Calculated properties

Within a symmetry test for polarity (on r2SCAN+rVV10's structure), Na2Hf(OH)6 in R-3 is found to have an intrinsic ferroelectric switching field E_sw of 0.0 MV/cm.